Calculated properties

| Crystal | System | Functional | Remark | Change in diffusion activation energy from bulk to boundary (direction of lowest activation energy) [eV] | Activation energy in the easiest direction minus the bulk value, plus the segregation energy [eV] |
|---|---|---|---|---|---|
| Bi diffusion along the Σ5 (310)[001] symmetric tilt grain boundary in fcc Rh | - | RPBE | the same calculation in r2SCAN missed its lab check; may depend on the cell's width | -0.94 | -2.07 |
| S diffusion along the coincidence interface of Cu(111) with O-terminated α-quartz SiO2(0001) | matched at 4:1 surface cells, rotated by 0°, SiO2 strained by 2.8% and 2.8% | PBEsol | the same calculation in r2SCAN missed its lab check; an idealized interface; may depend on the cell's width | -0.29 | -1.49 |
| intergranular diffusion of Cl along the Σ5 (210)[001] symmetrical tilt boundary in fcc Ag | - | PBEsol | the same calculation in r2SCAN missed its lab check; may depend on the cell's width | -0.83 | -1.51 |